Calculated properties

aqueous half-reaction [Pd(OH)4(H2O)2] + 2 e⁻ ⇌ [Pd(OH)4]²⁻ + 2 H2O by LC-ωPBE-D3(BJ)/SMD//B3LYP-D4 with no outer waters and a literature proton hydration energy (remark: the same calculation in ωB97M-V/SMD missed its lab check; the method's mean absolute error on like measurements is 0.44 V) → standard redox potential (vs. SHE) 0.92 V